Calculated properties

Compound & Space group & Theory & E_form [eV per atom] \\
\hline
Zn3MnS4 & No. 121 & r²SCAN+rVV10 & -0.99 \\
GdNi2P2 & No. 139 & r2SCAN & -1.07 \\